hydroxylated m-HfO2(-111) with 2.3 terminal OH, 2.3 bridging OH and 2.3 H2O per nm², surface Hf atom (bonded to 8 O; 2.1 Å below the adsorbate-free surface's top heavy atom) beside reacted F2 (split into 2 × F (on Hf)), adsorbed at a surface density of 0.76 × 10¹⁴ per cm² / r2SCAN+rVV10 (remark: other products may be lower) / min. Hf-O bond distance: 2.09 Å / maximum Hf–O bond length: 2.32 Å